Computed values

formula	symmetry	method	energy offset ΔE to the next same-spin valence band [eV]
monoclinic Li<sub>2</sub>Mn<sub>3</sub>O<sub>8</sub>Te	C2/c, monoclinic	r2SCAN+U	0.39
Rb3Mn2H9	R-3c	r2SCAN meta-GGA	0.00
ReBr4	C2/m	r2SCAN+rVV10	0.04
triclinic AgBaO<sub>8</sub>S<sub>2</sub>	P-1, triclinic	r2SCAN meta-GGA	0.01